Calculated properties

Q: What does MACE-MPA-0 (machine-learned potential) give for CdHfO3 in R-3?
A: The E_form is -2.68 eV/atom.

Task: estimate the r2SCAN-L result for neutral antisite tantalum on the titanium sublattice (site 1 of 2) in tetragonal Nb1 Ru6 Ta2 Ti3 in No. 139 (24-atom cell, from the pure elements) (remark: doubtful: it includes the strain energy of another functional's geometry).
Answer: formation enthalpy 1.18 eV

Task: estimate the PET-OMat-S (machine-learned potential) result for neutral antisite gold on the tin sublattice in trigonal Au3 In4 Sn2 in No. 164 (36-atom cell, from the pure elements).
Answer: formation enthalpy -0.01 eV

Task: estimate the BLYP result for a (11-20) slab of hexagonal Pd2 Si1 Y1 in No. 194 (10.6 Å film).
Answer: vacuum work function 3.34 eV

Q: What does DSH give for Se substituting for Si (site 1 of 7) in 21R-SiC in R3m (14.3% Se) (remark: doubtful)?
A: The calculated largest Eg near the Fermi energy is 0.315 eV, the net spin magnetisation per cell is 0.480 μ_B and the highest spin magnetic moment among all atomic sites is 0.430 μ_B.
Experiment gives undoped SiC (21R, R3m) a band gap of 2.86 eV (exciton energy gap, at 4.2 or 6 K).

Q: What does HSE06 give for tungsten substituting for niobium in tetragonal Au2 Nb1 in No. 139 (1 in 9)?
A: The energy of substitution is 1.27 eV.

Task: estimate the WC result for neutral antisite silicon on the germanium sublattice in hexagonal Ge1 Si5 in No. 186 (48-atom cell).
Answer: calculated largest Eg near the Fermi energy 0.256 eV and calculated energy gap between occupied and unoccupied states 0.256 eV

Task: estimate the r2SCAN+SOC result for orthorhombic C2 Ge5 Si3 in No. 44.
Answer: calculated VBM–CBM gap 0.00 eV

Q: What does r²SCAN give for a substitutional hafnium atom in body-centered cubic Ta (1 in 32)?
A: The energy of substitution is 0.41 eV.

Q: What does HSE06 give for hydrogen substituting for oxygen (site 1 of 4) in m-LaVO₄ (1 in 16)?
A: The energy of substitution is 4.03 eV.

Task: estimate the LDA result for monoclinic La1 O8 Sr2 Y1 in No. 8.
Answer: density of states within about 0.4 eV of the Fermi energy 0.815 states/eV per atom

Task: estimate the WC result for silver substituting for iridium (site 1 of 4) in tetragonal Ir9 Sc1 Ti2 in No. 123 (5.56% Ag).
Answer: density of states within about 0.4 eV of the Fermi energy 0.817 states/eV per atom

Q: What does SOGGA give for oxygen substituting for fluorine in rhombohedral F6 Mn1 Sr1 in No. 166 (1 in 24)?
A: The net spin magnetisation per cell is 11.01 μ_B and the highest spin magnetic moment among all atomic sites is 2.689 μ_B.

Task: estimate the PBEsol result for tellurium substituting for polonium in tetragonal Cl6 Po1 Rb2 in No. 87 (1 in 4) (remark: doubtful: the cell isn't fully relaxed).
Answer: calculated largest Eg near the Fermi energy 2.821 eV and calculated energy gap between occupied and unoccupied states 2.821 eV

Task: estimate the PBEsol result for the (11-20) surface of SnGe4Se2Te3 in R3m (6.2 Å film) (remark: doubtful: the cell's symmetry or starting geometry may have kept it from a lower structure).
Answer: surface energy per unit area 0.41 J/m2

Task: estimate the CHGNet 0.3.0 (machine-learned potential) result for the (101) surface of ScTa4Fe5 in P4/mmm (8.9 Å film).
Answer: surface energy per unit area 1.70 J/m2